DFT results

At the derived from HSE06, and from the study of self-trapping (r2SCAN, with the carrier's self-interaction removed), with any spin-orbit correction level, ZrSnO4 (Cmmm) shows a calculated band gap, with any spin-orbit shift, less the depth of the self-trapped hole's level of 2.52 eV. According to r2SCAN+rVV10, YPt2Sn(20-23) (P6_3/mmc) has a surface energy of 1.63 J/m². At the r2SCAN level, CaZn2F6(11-20) (P-31m) shows a surface energy of 0.66 J/m². At the r2SCAN level, the (001) surface of AsTeS2 (P1) shows a surface energy of 0.13 J/m². At the r2SCAN level, BaMg3In9 (C2/m) shows a density of 6.06 g/cm³, an energy above competing phases of 50 meV/atom, a cohesive energy of 2.43 eV/atom and a states at Fermi level of 0.40 per eV per atom. According to r2SCAN+rVV10, ZnIn3AsSe4 (P1) has a net magnetic moment of 0.00 μB per atom. At the r2SCAN level, FeB-type LaCu (NSP calculation) shows a volume of 24.6 Å³ per atom. At the r2SCAN+rVV10 level, La4Mg (I4/mmm) shows a largest atomic moment of 0.24 μB, a magnetisation of 0.04 T, a size of the spin polarisation at Fermi level of 9 % and a lead of parallel spins over the best other order of 27 meV per magnetic atom. At the r2SCAN+rVV10 level, bismuth diselenide(201) (C2/m) (remark: perhaps lowered by a distortion) shows a surface energy of 0.48 J/m². According to G0W0@r2SCAN (with r2SCAN's spin-orbit coupling added), Zn2SeS (P-4m2) has a calculated least direct gap by G0W0 with spin-orbit coupling of 3.05 eV and a calculated excess of the least direct gap over the band gap by G0W0 with spin-orbit coupling of 0.00 eV. According to r2SCAN, the (111) surface of sulvanite-type Cu3VTe4 (P-43m) (remark: may be polar) has a surface energy of 0.53 J/m². At the r2SCAN level, Tm4HfN5 (I4/m) shows a density of 11.70 g/cm³, an energy above competing phases of 7 meV/atom and a states at Fermi level of 0.13 per eV per atom. According to r2SCAN, Ti2Co5GaB2 (P4/mbm) has a density of 7.66 g/cm³, an energy above competing phases of 51 meV/atom, a cohesive energy of 5.31 eV/atom and a states at Fermi level of 0.40 per eV per atom. According to r2SCAN, the (110) surface of NaLi2In6 (Immm) has a surface energy of 0.47 J/m². At the r2SCAN level, ScNi3 (Pm-3m) shows a largest atomic moment of 0.30 μB, a magnetisation of 0.15 T, a size of the spin polarisation at Fermi level of 78 % and a lead of parallel spins over the best other order of 19 meV per magnetic atom. At the G0W0 with the Bethe-Salpeter equation (from r2SCAN) level, YAlTeO6 (P-31c) (remark: estimated for the indirect exciton, with the direct one at 5.57 eV) shows a calculated optical gap by G0W0 and the Bethe-Salpeter equation of 5.46 eV. At the HSE06 level, La2ZrO5 (Pnma) shows a calculated least direct gap of 5.20 eV and a calculated band gap with spin-orbit coupling of 5.19 eV. According to r2SCAN, Bi2Mg4O9 (P-3c1) has a net magnetic moment of 0.00 μB per atom. At the r2SCAN level, magnesium polonide (F-43m) shows an electronic permittivity by r2SCAN of 6.05. According to r2SCAN, the (111) surface of HfNiSi2 (P4/nmm) (no spin) has a work function of 4.44 eV. According to the study of adsorption in HSE06+D4 (starting from r2SCAN's structures), DyAl3C3(10-10) (P6_3/mmc) (remark: at this coverage) has an adsorption energy of H by HSE06+D4 of -0.61 eV. At the r2SCAN level, the (010) surface of LaPd (Cmcm) shows a surface energy of 0.76 J/m². At the r2SCAN level, NaCaBi2 (P4/mmm) shows a bulk modulus of 38 GPa. According to r2SCAN, Cd2ZnO3(101) (Imm2) has a surface energy of 1.17 J/m². At the r2SCAN+rVV10, against HSE06's band edges level, interstitial Cu in monoclinic GaTe (C2/m) shows a defect's donor level, below the conduction-band bottom of 0.66 eV, a defect's acceptor level, above the valence-band top of 1.31 eV and a defect's deepest level, from the nearer band edge of 0.66 eV. At the r2SCAN level, TiZnGa2 (P4/mmm) shows a volume of 14.8 Å³ per atom. According to PBEsol, at the ground state's structure, NaGdO2 (I4_1/amd) has an estimated depth of Ce³⁺'s 5d level below the conduction band of -0.10 eV. According to r2SCAN+rVV10, Sb4As2Se3 (P-3m1) has a volume of 27.0 Å³ per atom. At the r2SCAN level, 211 MAX phase Nb2AlC shows a bulk modulus of 185 GPa. When it is measured, the bulk modulus is 208 GPa (anvil cell compression). According to r2SCAN+rVV10, the (001) surface of InAsS4 (I-4) has a semilocal ionisation energy of 6.61 eV and a semilocal electron affinity of 4.48 eV. According to r2SCAN+rVV10, HfTi2O6 (C2/m) has a formation energy of -3.47 eV per atom. At the r2SCAN level, TcSi (P213) shows a bulk modulus of 242 GPa.